At the DFT-PBEsol level, AlGa2InAs4 (space group No. 6) (+0.75% uniaxial strain along [100]) shows a strain energy of 0.377 meV/atom and an axial stress under uniaxial loading (tensile positive) of 0.713 GPa.
According to TPSS, Pb3BeTe3S (space group No. 160) has a directionally averaged hole effective mass (harmonic mean) of 0.370 mₑ.
At the DFT-PBEsol level, ScGa3Al2N6 (space group C222) shows an electron effective mass of 0.29 mₑ.
At the DFT (r2SCAN) level, Hf4O (space group Pm-3m) shows a unit-cell parameter a of 4.482 Å, a ρ of 13.47 g/cm³ and an average nearest-neighbour interatomic distance of 2.426 Å.
At the DFT (r2SCAN) level, Al2Rh3Mo (space group No. 123) (+1.5% uniaxial strain along [001]) (remark: doubtful: the average over energy may be far from the value at the Fermi level itself, and can even change the other way) shows a density of states within about 0.2 eV of the Fermi energy of 0.383 states/eV per atom.
According to BEEF-vdW, Na2Zn2GeSn (space group No. 187) has an E_f of -0.1 eV atom⁻¹.
According to DFT-PBEsol, Al6Mn (space group No. 63) (-1.6% uniaxial strain along [010]) has a theoretical band gap of 0.0 eV. Experimentally, unstrained Al6Mn (Cmcm) has a band gap of 0 eV (metallic, no gap).
According to N12, Ba2LaIrO6 (space group C2/m) (+1% biaxial strain in the (001) plane) has a theoretical band gap of 0.0 eV.
According to r2SCAN+rVV10, rhombohedral bismuth iron oxide (space group No. 161) has a largest atomic spin magnetic moment of 3.950 μ_B. Experiment gives BiFeO3 (R3c) an ordered moment of 3.7 μB (perovskite, for Fe, neutron diffraction).
At the DFT (r2SCAN) level, Pt3ZnMgSi (space group No. 160) shows a volume per atom of 16 Å³/atom.
At the optB88-vdW level, Cd7Ir3 (space group No. 229) shows a density of states within about 0.4 eV of the Fermi energy of 0.486 states/eV per atom.
At the hybrid DFT (HSE06) level, GaInS3 (space group No. 169) (+1% biaxial strain in the (0001) plane) shows a volume per atom of 24 Å³/atom.
At the DFT (r2SCAN) level, GaHgGd (space group No. 194) shows a magnetic moment of 2.5 μB/atom.
At the SevenNet-0 (machine-learned potential) level, Zn2SrK2Se3S (space group No. 1) (P1 order with 44% unlike pairs) shows a B0 of 23 GPa.
According to MACE-MPA-0 (machine-learned potential), CoSbSe4 (space group No. 12) (remark: doubtful: it includes the strain energy of another functional's geometry) has an E_f of -0.2 eV atom⁻¹.
According to HSE06+BSE, CaIrO3-type aluminum(III) oxide (space group No. 63) (at 6 GPa) has a refractive index at 589 nm including excitonic effects of 1.842. In experiments on Al2O3 (sapphire, R-3c) at ambient pressure, the refractive index is 1.761 (single crystal, at 775 nm).